## Ba₃CaCu₅Ag in P2₁/m
r2SCAN meta-GGA results
magnetization M: 0.00 μ_B/atom

## Ca₄MgS₅ in I4/m
r2SCAN meta-GGA results
magnetization M: 0.00 μ_B/atom

## TlAgV2O4(PO4)2 in P-1
HSE06 hybrid DFT results
magnetization M: 0.00 μ_B/atom

## LuRh₂ Laves phase
r2SCAN meta-GGA results
magnetization M: 0.00 μ_B/atom

## As₂S₃ (diarsenic trisulfide) in Ia3̄
r2SCAN+rVV10 results
magnetization M: 0.00 μ_B/atom

## Ca3Pb4S7 in C2/m
r2SCAN+rVV10 results
magnetization M: 0.00 μ_B/atom

## PbMg39O40 in C2/m
r2SCAN meta-GGA results
magnetization M: 0.00 μ_B/atom

## Mg₃Zr₁₂O₂ in P3̄c1
r2SCAN meta-GGA results
magnetization M: 0.00 μ_B/atom

## KMgAl₃TiSi₂O₁₂ in C2
r2SCAN meta-GGA results
magnetization M: 0.00 μ_B/atom

## CuZn₂RhO₄ in P3̄m1
HSE06 hybrid DFT results
magnetization M: 0.00 μ_B/atom

## CuAuTe3 in P3m1
r2SCAN+rVV10 results
magnetization M: 0.00 μ_B/atom

## CrB-type yttrium monosilicide
DFT (PBEsol) results
magnetization M: 0.00 μ_B/atom